Simulation summary

Li2PbSnSeS3 (Cm) by DFT (r2SCAN) → E_f -0.9 eV/atom
La2TaIr3 (R-3m) by DFT (r2SCAN) (remark: metallic, and in good metals electrons carry most of the heat) → B/G ratio 2.68, longitudinal speed of sound 4.11 km s⁻¹, transverse elastic wave velocity vt 2.05 km s⁻¹, average speed of sound 2.30 km s⁻¹, Debye characteristic temperature 252 K, minimum lattice thermal conductivity 0.62 W/m·K
ordered NbW0.5Mo0.5 (P4/mmm) by DFT (r2SCAN) → density of states at the Fermi level with spin-orbit coupling 0.55 per eV per atom
CaNi2Al (Pmmn) by DFT (r2SCAN) → Vzz at the Ca nucleus -3.80 ×10²¹ V/m², η of the EFG at Ca 0.40, Ca NQCC (absolute value) 3.75 MHz, maximum calcium nuclear quadrupole resonance (NQR) frequency 0.790 MHz, Vzz at the Ni nucleus 3.22 ×10²¹ V/m², η of the EFG at Ni 0.61
Bi2FeAlO6 (R3) by r2SCAN+U → stiffness coefficient c15 -6.1 GPa
Ti4CrCo3 (P4/mmm) by DFT (r2SCAN) → saturation magnetisation μ_0M_s 0.11 T, spin polarization at the Fermi level 63 %
CuZnS2 (R3m) by DFT (r2SCAN) → stiffness coefficient c11 133 GPa, stiffness coefficient c12 63.6 GPa, stiffness coefficient c13 54.4 GPa, stiffness coefficient c33 138 GPa, stiffness coefficient c44 23.1 GPa, stiffness coefficient c14 -11.1 GPa
Sc2Ni5B4 (C2) by DFT (r2SCAN) → average volume of scandium atoms by Bader partitioning 10.1 Å³, average volume of nickel atoms by Bader partitioning 11.8 Å³, average volume of boron atoms by Bader partitioning 8.8 Å³
YMg2Ga2 (I4/mmm) by DFT (r2SCAN) → wavelength of the reflectance dip 420 nm, R_min at the reflectivity dip 46 %
CoPuO4(OH)2 (P-1) by r2SCAN+U → E_f -1.6 eV/atom
BaMgIr (P4/nmm) by DFT (r2SCAN) → worst-axis ρ0λ 26.0 ×10⁻¹⁶ Ω m²
TaSbO5 (C2/c) by DFT (r2SCAN) → effective mass of holes normal to the (100) plane 1.5 m₀, hole effective mass along [010] 1.6 m₀, hole eff. mass (c direction) 3.9 m₀
Ni9InAl2 (P4/mmm) by DFT (r2SCAN) → electronic density of states at the Fermi level N(EF) 0.57 per eV per atom
Mg7In (I4/mmm) by DFT (r2SCAN) → optical reflectivity R at 450 nm 88 %, optical reflectivity R at 550 nm 88 %, optical reflectivity R at 633 nm 89 %, optical reflectivity R at 650 nm 89 %
C10H11Cl4CuN3 (P-1) by r2SCAN+rVV10 → Cu 3d orbital occupancy per atom 9.3, DOS-weighted average of E − E_VBM over occupied Cu 3d states -1.93 eV, C 2p orbital occupancy per atom 2.6, DOS-weighted average of E − E_VBM over occupied C 2p states -5.31 eV, N 2p orbital occupancy per atom 3.3, DOS-weighted average of E − E_VBM over occupied N 2p states -6.65 eV
YPd2Sb2 (P4/nmm) by DFT (r2SCAN) → interband ε2 at 3 eV 10, interband ε2 at 5 eV 7.9